According to PBEsol, antipolar orthorhombic (Pbca) Hf0.5Zr0.5O2 with Y on 6.25% of the cation sites and H on 3.12% of the anion sites (stress-free, one quasi-random Hf15Zr15Y2O62H2 cell) (remark: not checked against measurements) has an energy difference from the polar Pca2_1 phase, E − E(Pca2_1) of -10.2 meV per formula unit.
At the r2SCAN level, Ba,Nb co-doped antipolar orthorhombic Pbca ZrO₂ with 3.12% Ba and 6.25% Nb on the cation sites (stress-free, one quasi-random Zr29Nb2BaO64 cell) (remark: not checked against measurements) shows an energy difference from the polar Pca2_1 phase, E − E(Pca2_1) of -10.8 meV per formula unit.
At the HSE06 on r2SCAN+rVV10 geometries level, t-phase ZrO₂ (P42/nmc) with 18.8% Ho (cation-site basis) and 4.69% compensating O vacancies (O-site basis) (stress-free, one quasi-random Zr26Ho6O61 cell) (remark: the same calculation in r2SCAN+rVV10 missed its lab check; the polar phase is strongly distorted; a more distorted form of the stress-free polar phase is lower; nearer to cubic than to tetragonal) shows an energy difference from the polar Pca2_1 phase, E − E(Pca2_1) of -64.2 meV per formula unit.
At the PBEsol level, tetragonal (P42/nmc) Hf0.75Zr0.25O2 with Ba on 6.25% of the cation sites and compensating vacancies on 3.12% of the O sites (stress-free, one quasi-random Hf23Zr7Ba2O62 cell) (remark: the same calculation in r2SCAN+rVV10 missed its lab check; the tetragonal cell is distorted, and is tetragonal only on average) shows an energy difference from the polar Pca2_1 phase, E − E(Pca2_1) of -1.9 meV per formula unit.
According to LDA, 6.25 cat.% La + 6.25 cat.% Gd co-doped tetragonal Hf₀.₅Zr₀.₅O₂ (P42/nmc) with compensating O vacancies on 3.12% of O sites (stress-free, one quasi-random Hf14Zr14La2Gd2O62 cell) (remark: the same calculation in r2SCAN+rVV10 missed its lab check) has an energy difference from the polar Pca2_1 phase, E − E(Pca2_1) of -34.1 meV per formula unit.
At the PBEsol level, antipolar orthorhombic (Pbca) HfO2 with Y on 12.5% of the cation sites and W on 6.25% of the cation sites (stress-free, one quasi-random Hf26Y4W2O64 cell) (remark: not checked against measurements) shows an energy difference from the polar Pca2_1 phase, E − E(Pca2_1) of -8.4 meV per formula unit.
At the r2SCAN level, yttrium and phosphorus co-doped Hf₀.₅Zr₀.₅O₂, monoclinic P21/c polymorph, 3.12% and 3.12% of cation sites respectively (stress-free, one quasi-random Hf15Zr15YPO64 cell) (remark: not checked against measurements) shows an energy difference from the polar Pca2_1 phase, E − E(Pca2_1) of -39.7 meV per formula unit.
According to r2SCAN, tetragonal (P42/nmc) Hf0.25Zr0.75O2 with Ca on 3.12% of the cation sites and compensating vacancies on 1.56% of the O sites (stress-free, one quasi-random Zr24Hf7CaO63 cell) (remark: the same calculation in r2SCAN+rVV10 missed its lab check) has an energy difference from the polar Pca2_1 phase, E − E(Pca2_1) of 28.4 meV per formula unit.